Crystal  Space group  System  Theory  Remark  Result
Rh3Te2  Cmcm  relaxed using the r2SCAN functional, a the shortest axis and b the longest  r²SCAN + spin-orbit coupling  -  product ρλ of resistivity and mean free path (constant mean free path, along a) 10.6 ×10⁻¹⁶ Ω m²; product ρλ of resistivity and mean free path (constant mean free path, along b) 24.2 ×10⁻¹⁶ Ω m²; product ρλ of resistivity and mean free path (constant mean free path, along c) 26.5 ×10⁻¹⁶ Ω m²; product ρλ of resistivity and mean free path (constant mean free path, from the conductivity's mean over directions) 17.3 ×10⁻¹⁶ Ω m²
Y3NiAl3Ge2  P-62m  r2SCAN structure  r²SCAN + spin-orbit coupling  -  product ρλ of resistivity and mean free path (constant mean free path, along a) 19.4 ×10⁻¹⁶ Ω m²; product ρλ of resistivity and mean free path (constant mean free path, along c) 30.7 ×10⁻¹⁶ Ω m²; product ρλ of resistivity and mean free path (constant mean free path, from the conductivity's mean over directions) 22.1 ×10⁻¹⁶ Ω m²
1T-platinum ditelluride  -  cell and coordinates from the r²SCAN meta-GGA  GGA-PBEsol  without dispersion, so weakly bound layers or chains may lie too far apart  product ρλ of resistivity and mean free path (constant mean free path, along a) 21.2 ×10⁻¹⁶ Ω m²; product ρλ of resistivity and mean free path (constant mean free path, along c) 20.4 ×10⁻¹⁶ Ω m²; product ρλ of resistivity and mean free path (constant mean free path, from the conductivity's mean over directions) 20.9 ×10⁻¹⁶ Ω m²
Sr3In11  Immm  crystal structure from r²SCAN, cell edges a, b, c in order of increasing length  r²SCAN  -  product ρλ of resistivity and mean free path (constant mean free path, along a) 19.0 ×10⁻¹⁶ Ω m²; product ρλ of resistivity and mean free path (constant mean free path, along b) 24.8 ×10⁻¹⁶ Ω m²; product ρλ of resistivity and mean free path (constant mean free path, along c) 20.5 ×10⁻¹⁶ Ω m²; product ρλ of resistivity and mean free path (constant mean free path, from the conductivity's mean over directions) 21.2 ×10⁻¹⁶ Ω m²
Li2AuSn2  I4_1/amd  cell and coordinates from the r²SCAN meta-GGA  r²SCAN + spin-orbit coupling  -  product ρλ of resistivity and mean free path (constant mean free path, along a) 18.6 ×10⁻¹⁶ Ω m²; product ρλ of resistivity and mean free path (constant mean free path, along c) 25.9 ×10⁻¹⁶ Ω m²; product ρλ of resistivity and mean free path (constant mean free path, from the conductivity's mean over directions) 20.5 ×10⁻¹⁶ Ω m²
Nb4CoSi  P4/mcc  cell and coordinates from the r²SCAN meta-GGA  HSE  -  product ρλ of resistivity and mean free path (constant mean free path, along a) 18.7 ×10⁻¹⁶ Ω m²; product ρλ of resistivity and mean free path (constant mean free path, along c) 15.1 ×10⁻¹⁶ Ω m²; product ρλ of resistivity and mean free path (constant mean free path, from the conductivity's mean over directions) 17.3 ×10⁻¹⁶ Ω m²
ZrIr  Cmcm  r2SCAN structure, axes a < c < b  LAK  -  product ρλ of resistivity and mean free path (constant mean free path, along a) 9.52 ×10⁻¹⁶ Ω m²; product ρλ of resistivity and mean free path (constant mean free path, along b) 52.5 ×10⁻¹⁶ Ω m²; product ρλ of resistivity and mean free path (constant mean free path, along c) 21.1 ×10⁻¹⁶ Ω m²; product ρλ of resistivity and mean free path (constant mean free path, from the conductivity's mean over directions) 17.5 ×10⁻¹⁶ Ω m²
LuCd2  P6/mmm  -  LAK  not checked against measurements; the lattice has imaginary phonons at 295 K in one or more functionals  product ρλ of resistivity and mean free path (constant mean free path, along a) 13.1 ×10⁻¹⁶ Ω m²; product ρλ of resistivity and mean free path (constant mean free path, along c) 7.68 ×10⁻¹⁶ Ω m²; product ρλ of resistivity and mean free path (constant mean free path, averaged over directions) 10.6 ×10⁻¹⁶ Ω m²
PdBi  P2_1/c  relaxed using the r2SCAN functional, a the shortest axis and b the longest  GGA-PBEsol  -  product ρλ of resistivity and mean free path (constant mean free path, from the conductivity's mean over directions) 14.7 ×10⁻¹⁶ Ω m²
pentamagnesium digallide  Ibam  crystal structure from r2SCAN, cell edges c, a, b in order of increasing length  r²SCAN + spin-orbit coupling  -  product ρλ of resistivity and mean free path (constant mean free path, along a) 16.3 ×10⁻¹⁶ Ω m²; product ρλ of resistivity and mean free path (constant mean free path, along b) 14.8 ×10⁻¹⁶ Ω m²; product ρλ of resistivity and mean free path (constant mean free path, along c) 16.0 ×10⁻¹⁶ Ω m²; product ρλ of resistivity and mean free path (constant mean free path, from the conductivity's mean over directions) 15.7 ×10⁻¹⁶ Ω m²
YAg2In  Fm-3m  cell and coordinates from the r²SCAN meta-GGA  HSE  -  product ρλ of resistivity and mean free path (constant mean free path) 17.3 ×10⁻¹⁶ Ω m²
ZrSn2  Fddd  r2SCAN structure, axes a < b < c  HSE  -  product ρλ of resistivity and mean free path (constant mean free path, along a) 16.5 ×10⁻¹⁶ Ω m²; product ρλ of resistivity and mean free path (constant mean free path, along b) 19.0 ×10⁻¹⁶ Ω m²; product ρλ of resistivity and mean free path (constant mean free path, along c) 19.7 ×10⁻¹⁶ Ω m²; product ρλ of resistivity and mean free path (constant mean free path, from the conductivity's mean over directions) 18.3 ×10⁻¹⁶ Ω m²
rock salt lanthanum monoselenide  -  cell and coordinates from the r²SCAN meta-GGA  HSE  without dispersion, so weakly bound layers or chains may lie too far apart  product ρλ of resistivity and mean free path (constant mean free path) 12.2 ×10⁻¹⁶ Ω m²
L21 Ni2ZnGe  -  -  r²SCAN + spin-orbit coupling  not checked against measurements  product ρλ of resistivity and mean free path (constant mean free path) 7.19 ×10⁻¹⁶ Ω m²
K3Au5In  Imma  relaxed using the r2SCAN functional, a the shortest axis and b the longest  r²SCAN + spin-orbit coupling  -  product ρλ of resistivity and mean free path (constant mean free path, along a) 28.1 ×10⁻¹⁶ Ω m²; product ρλ of resistivity and mean free path (constant mean free path, along b) 52.8 ×10⁻¹⁶ Ω m²; product ρλ of resistivity and mean free path (constant mean free path, along c) 51.9 ×10⁻¹⁶ Ω m²; product ρλ of resistivity and mean free path (constant mean free path, from the conductivity's mean over directions) 40.7 ×10⁻¹⁶ Ω m²
CaZnGe  P6_3/mmc  cell and coordinates from the r²SCAN meta-GGA  GGA-PBEsol  -  product ρλ of resistivity and mean free path (constant mean free path, along a) 74.2 ×10⁻¹⁶ Ω m²; product ρλ of resistivity and mean free path (constant mean free path, along c) 74.0 ×10⁻¹⁶ Ω m²; product ρλ of resistivity and mean free path (constant mean free path, from the conductivity's mean over directions) 74.1 ×10⁻¹⁶ Ω m²